Computed values

Compound  Case  Theory  Remark  Result
clean (0001) facet of Ru  reaction HfCp2Cl2 → C10H9Cl2Hf* + H* (by C-H scission; HfCp2Cl2 = dichlorobis(cyclopentadienyl)hafnium) at a full inhibitor layer of acetylacetone (enol) (bound by Hacac → C5H7O2* + ½ H2; 2.5 per nm²), 1.57 nm² cell  r2SCAN+rVV10  not checked against measurements; an unconfirmed saddle; the inhibitors move aside, over an unknown barrier  transition-state energy (relative to the separated reactants) 0.77 eV; activation barrier (from the adsorbed state) 1.73 eV; shift of the transition-state energy by the inhibitor (inhibited less uninhibited surface, each at its best site) 2.87 eV
clean (110) facet of W  reaction AlMe2(OiPr) → AlC4H10O* + CH3* (AlMe2(OiPr) = isopropoxodimethylaluminium) at a full inhibitor layer of acetic acid (bound by AcOH → C2H3O2* + ½ H2; 7.4 per nm²), 1.48 nm² cell  rev-vdW-DF2//r2SCAN+rVV10  not checked against measurements; from a constrained structure, not a true saddle  transition-state energy (relative to the separated reactants) 6.32 eV; activation barrier (from the adsorbed state) 7.58 eV; shift of the transition-state energy by the inhibitor (inhibited less uninhibited surface, each at its best site) 8.87 eV
clean (110) facet of Mo  reaction MoO2Cl2 → MoO2Cl* + Cl* at a full inhibitor layer of phenol (bound by phenol → C6H5O* + ½ H2; 2.6 per nm²), 1.54 nm² cell  rev-vdW-DF2//r2SCAN+rVV10  not checked against measurements; from a constrained structure, not a true saddle  transition-state energy (relative to the separated reactants) 0.29 eV; activation barrier (from the adsorbed state) 0.91 eV
amorphous SiO2 surface bearing 4.1 OH groups per nm²  reaction Mo(cht)(CO)3 → Mo(cht)(CO)2* + CO (Mo(cht)(CO)3 = tricarbonyl(cycloheptatriene)molybdenum) at a full inhibitor layer of butylphosphonic acid (bound by BuPO3H2 + OH* → PC4H10O3* + H2O; 3.4 per nm²), less one molecule per cell,, 1.45 nm² cell  HSE06-D3(BJ)//r2SCAN+rVV10  not checked against measurements; a spectator ligand has slipped on or left its metal; from a constrained structure, not a true saddle; one patch of a glass that a learned potential made; the slab has a lower form  transition-state energy (relative to the separated reactants) 1.27 eV; activation barrier (from the adsorbed state) 1.99 eV; shift of the transition-state energy by the inhibitor (inhibited less uninhibited surface, each at its best site) 0.71 eV
OH-containing amorphous SiO2 (OH/Si molar ratio 1/6, cell composition Si36O75H6)  reaction Si-OH + HF → Si-F + H2O of one molecule with one Si-OH bond, at one 1.62 Å bond picked for a low transition state, with the attacked Si bonded to 4 O, and the leaving O to 1 H and 1 Si at an angle of 122° to the bond  rev-vdW-DF2 on r2SCAN+rVV10 geometries  barely checked against measurements; the glass is a bond-switching model; probably about 0.2 eV too low, to judge by coupled cluster on molecules; the highest of 2 saddles; counted from a lower form of the glass  transition-state energy (relative to the free gas and the empty glass) 0.43 eV
Si44O66 model of amorphous SiOₓ with x = 1.5  reaction Si-Si + NH3 → Si-NH2 + H-Si of one molecule with one Si-Si bond, lowest found in a search over such bonds  rev-vdW-DF2 on r2SCAN+rVV10 geometries  barely checked against measurements; the glass is a bond-switching model; probably about 0.2 eV too low, to judge by coupled cluster on molecules  transition-state energy (relative to the free gas and the empty glass) 0.92 eV
amorphous Al2O3 surface bearing 7.2 OH groups per nm²  reaction O-H* + WCl5 → O-WCl4* + HCl, 1.11 nm² cell  optB88-vdW//r2SCAN+rVV10  r2SCAN+rVV10 missed its lab check on barriers; a lower path may exist; one patch of a glass that a learned potential made; the slab has a lower form  transition-state energy (relative to the separated reactants) -1.41 eV
amorphous Si3N4 with surface densities of 4.3 NH2 and 4.3 NH per nm²  reaction RuO4 → RuO4* (in which the surface's Si-N bond parts) at a full inhibitor layer of pivalic acid (bound by tBuCOOH + NH2* → C5H9O2* + NH3; 3.4 per nm²), 1.16 nm² cell  optB88-vdW//r2SCAN+rVV10  not checked against measurements; a structure isn't fully relaxed; from a constrained structure, not a true saddle; its edge-sharing tetrahedra may be unusually reactive; one patch of a glass that a learned potential made; other bonds change too; the slab has a lower form  transition-state energy (relative to the separated reactants) 3.77 eV; shift of the transition-state energy by the inhibitor (inhibited less uninhibited surface, each at its best site) 3.58 eV
clean (111) facet of Cu  reaction [C4H9S]* + Hf(OtBu)4 → OtBu* + [C4H9S]Hf(OtBu)3* (Hf(OtBu)4 = tetrakis(tert-butoxo)hafnium) at a full inhibitor layer of butanethiol (bound by BuSH → C4H9S* + ½ H2; 6.1 per nm²), 1.48 nm² cell  r2SCAN+rVV10  not checked against measurements; a higher saddle may lie on the way; a surface atom is drawn up, over an unknown barrier; an inhibitor lifts off the surface, over an unknown barrier; an unconfirmed saddle  transition-state energy (relative to the separated reactants) 2.65 eV; activation barrier (from the adsorbed state) 3.22 eV
glassy HfAl2O5  reaction Hf-O + H2O → Hf-OH + H-O of one molecule with one Hf-O bond, at one 2 Å bond picked as typical, with the attacked Hf bonded to 7 O, and the leaving O to 1 Al and 2 Hf at angles of 103° and 121° to the bond  r2SCAN on r2SCAN+rVV10 geometries  barely checked against measurements; a learned potential made the glass; other bonds change too; probably about 0.2 eV too low, to judge by coupled cluster on molecules; the search is unsure in glasses with a metal; the attacked bond doesn't fully break  transition-state energy (relative to the free gas and the empty glass) 1.41 eV; activation barrier (from the molecule's lowest state beside the bond) 1.08 eV
amorphous HfO2 surface bearing 6.7 OH groups per nm²  reaction [C2H3O2]* + Hf(MeCp)2Me(OMe) → Me* + [C2H3O2]Hf(MeCp)2(OMe)* (Hf(MeCp)2Me(OMe) = methoxo(methyl)bis(methylcyclopentadienyl)hafnium) at a full inhibitor layer of acetic acid (bound by AcOH + OH* → C2H3O2* + H2O; 6.7 per nm²), 1.19 nm² cell  rev-vdW-DF2//r2SCAN+rVV10  not checked against measurements; one patch of a glass that a learned potential made; other bonds change too  transition-state energy (relative to the separated reactants) 1.21 eV; activation barrier (from the adsorbed state) 1.99 eV; reaction energy (from the separated reactants to the adsorbed products) 1.03 eV
amorphous WO3 surface bearing 4.1 OH groups per square nanometer, a model of the native oxide on W metal  reaction O-H* + MoO2Cl2 → O-MoO2Cl* + HCl at a full inhibitor layer of acetic acid (bound by AcOH + OH* → C2H3O2* + H2O; 3.4 per nm²), 1.46 nm² cell  ωB97M-V//r2SCAN+rVV10  not checked against measurements; an unconfirmed saddle; one patch of a glass that a learned potential made  transition-state energy (relative to the separated reactants) 0.50 eV; activation barrier (from the adsorbed state) 1.44 eV; shift of the transition-state energy by the inhibitor (inhibited less uninhibited surface, each at its best site) 0.71 eV